Au₃CuSc₄ [Im-3m] was studied in r2SCAN, where its calculated density equals 9.19 g cm⁻³, its formation energy with respect to competing phases equals 7 meV per atom, its cohesive energy (E_coh) equals 4.50 eV per atom and its D(EF) equals 0.61 per eV per atom. Ti₂La₂Na₂SiO₁₀ [I4/mmm] was studied in r2SCAN, where its calculated density equals 5.01 g cm⁻³, its formation energy with respect to competing phases equals 58 meV per atom and its cohesive energy (E_coh) equals 6.30 eV per atom. Within r²SCAN+rVV10, Bi₂SeS₂ [Pnma] is found to have a calculated density of 7.14 g cm⁻³, a formation energy with respect to competing phases of 4 meV per atom and a cohesive energy (E_coh) of 3.23 eV per atom. Al₂CuIr [Fm-3m] was studied in r²SCAN+rVV10, where its calculated density equals 9.73 g cm⁻³, its cohesive energy (E_coh) equals 5.42 eV per atom and its D(EF) equals 0.341 per eV per atom. Heusler AlTiFe₂ was studied in r2SCAN, where its calculated density equals 6.39 g cm⁻³, its formation energy with respect to competing phases equals 45 meV per atom and its D(EF) equals 0.78 per eV per atom. Within r2SCAN, Cs₄GeSiAs₄ [I222] is found to have a calculated density of 4.21 g cm⁻³, a formation energy with respect to competing phases of 1 meV per atom and a cohesive energy (E_coh) of 2.86 eV per atom. Within r²SCAN+rVV10, InNb3O6 [P-62m] is found to have a calculated density of 5.27 g cm⁻³, a formation energy with respect to competing phases of 213 meV per atom and a cohesive energy (E_coh) of 6.35 eV per atom. Ga₆In₉TlK₂O₂₄ [C2/m] was studied in r2SCAN, where its calculated density equals 6.72 g cm⁻³, its formation energy with respect to competing phases equals 25 meV per atom and its cohesive energy (E_coh) equals 4.51 eV per atom. SnGe₃Se₈O₂₄ [P2₁/c] was studied in r²SCAN+rVV10, where its calculated density equals 4.64 g cm⁻³, its formation energy with respect to competing phases equals 1 meV per atom and its cohesive energy (E_coh) equals 4.11 eV per atom. Within r2SCAN, Be₂SeS [I-42d] is found to have a calculated density of 3.39 g cm⁻³, a formation energy with respect to competing phases of 10 meV per atom and a cohesive energy (E_coh) of 4.34 eV per atom. Within PBE0, LiBa23Sr6O30 [P1] is found to have a calculated density of 5.72 g cm⁻³ and a formation energy with respect to competing phases of 48 meV per atom. Within r²SCAN+rVV10, VOs₂Ge [Fm-3m] is found to have a calculated density of 15.42 g cm⁻³, a formation energy with respect to competing phases of 69 meV per atom, a cohesive energy (E_coh) of 6.68 eV per atom and a D(EF) of 0.53 per eV per atom. α-PbO2-type SnO2 [Pbcn] was studied in r²SCAN+rVV10, where its calculated density equals 7.08 g cm⁻³, its formation energy with respect to competing phases equals 13 meV per atom and its cohesive energy (E_coh) equals 4.99 eV per atom. As measured, SnO2 (P42/mnm) has a cohesive energy of 1381.1 kJ/mol (standard enthalpy of atomisation at 298 K). As measured, SnO2 (cassiterite, P42/mnm) has a density of 6.993 g/cm³. Within r2SCAN, AlRe₃Ti₂ [P6₃/mmc] is found to have a calculated density of 11.91 g cm⁻³, a formation energy with respect to competing phases of 107 meV per atom, a cohesive energy (E_coh) of 6.30 eV per atom and a D(EF) of 0.41 per eV per atom. Within r2SCAN, Ti₂HfO [Cmmm] is found to have a calculated density of 8.31 g cm⁻³, a formation energy with respect to competing phases of -45 meV per atom, a cohesive energy (E_coh) of 6.20 eV per atom and a D(EF) of 0.48 per eV per atom. HfSc₂MgTe₆ [P-31m] was studied in r²SCAN+rVV10, where its calculated density equals 5.97 g cm⁻³ and its cohesive energy (E_coh) equals 4.39 eV per atom. Within r2SCAN, Co₂AgO₄ [P2/m] is found to have a calculated density of 5.78 g cm⁻³, a formation energy with respect to competing phases of 38 meV per atom, a cohesive energy (E_coh) of 4.40 eV per atom and a D(EF) of 0.28 per eV per atom. Al₁₆Pd₇Hf₆ [Fm-3m] was studied in r2SCAN, where its calculated density equals 8.00 g cm⁻³, its formation energy with respect to competing phases equals -28 meV per atom, its cohesive energy (E_coh) equals 5.04 eV per atom and its D(EF) equals 0.22 per eV per atom. Within r²SCAN+rVV10, HgMg₃Te₈ [R-3] is found to have a calculated density of 6.04 g cm⁻³, a formation energy with respect to competing phases of 26 meV per atom and a cohesive energy (E_coh) of 2.72 eV per atom. Ca4V2O9 [P21/m] was studied in r²SCAN+U, where its calculated density equals 2.72 g cm⁻³ and its formation energy with respect to competing phases equals 48 meV per atom. Ga₆CoSr [P4/mmm] was studied in r2SCAN, where its calculated density equals 6.43 g cm⁻³, its formation energy with respect to competing phases equals 60 meV per atom, its cohesive energy (E_coh) equals 3.26 eV per atom and its D(EF) equals 0.39 per eV per atom. Within r2SCAN, Sr6ThO8 [Fm-3m] is found to have a calculated density of 5.30 g cm⁻³, a formation energy with respect to competing phases of 71 meV per atom and a cohesive energy (E_coh) of 5.78 eV per atom. Within r2SCAN, half-Heusler BiIrHf is found to have a calculated density of 14.57 g cm⁻³, a formation energy with respect to competing phases of -3 meV per atom, a cohesive energy (E_coh) of 5.96 eV per atom and a D(EF) of 0.00 per eV per atom. Within r2SCAN, Cu₁₁Bi₁₀Sb₂S₂₃ [Pm] is found to have a calculated density of 6.02 g cm⁻³. Ti₃RhTe₅ [P6₃mc] was studied in r²SCAN+rVV10, where its calculated density equals 6.92 g cm⁻³, its formation energy with respect to competing phases equals 135 meV per atom, its cohesive energy (E_coh) equals 4.37 eV per atom and its D(EF) equals 0.35 per eV per atom. Within r2SCAN, Fe4CoSb4 [I4/m] is found to have a calculated density of 7.52 g cm⁻³, a formation energy with respect to competing phases of 141 meV per atom, a cohesive energy (E_coh) of 3.65 eV per atom and a D(EF) of 0.48 per eV per atom. CoMo₂As₃ [Pnma] was studied in r2SCAN, where its calculated density equals 8.50 g cm⁻³, its formation energy with respect to competing phases equals 64 meV per atom, its cohesive energy (E_coh) equals 4.32 eV per atom and its D(EF) equals 0.45 per eV per atom. Within r2SCAN, Pt₃Fe₂V₄ [I4/mmm] is found to have a calculated density of 12.43 g cm⁻³, a formation energy with respect to competing phases of 116 meV per atom, a cohesive energy (E_coh) of 5.39 eV per atom and a D(EF) of 0.62 per eV per atom. Within r²SCAN+rVV10, Nb₂NSe₂ [P6₃mc] is found to have a calculated density of 7.02 g cm⁻³, a formation energy with respect to competing phases of 98 meV per atom, a cohesive energy (E_coh) of 5.82 eV per atom and a D(EF) of 0.62 per eV per atom. Within r2SCAN, Gd3Mg2Si3O11N [F222] is found to have a calculated density of 5.83 g cm⁻³, a formation energy with respect to competing phases of 30 meV per atom and a cohesive energy (E_coh) of 6.46 eV per atom. Within r²SCAN+D4, Li₉B₁₀C₁₀ [R-3m] is found to have a calculated density of 2.19 g cm⁻³, a formation energy with respect to competing phases of 50 meV per atom and a D(EF) of 0.04 per eV per atom. Within r2SCAN, PaCuBa₂O₆ [Fm-3m] is found to have a calculated density of 7.59 g cm⁻³, a formation energy with respect to competing phases of 25 meV per atom and a cohesive energy (E_coh) of 5.92 eV per atom.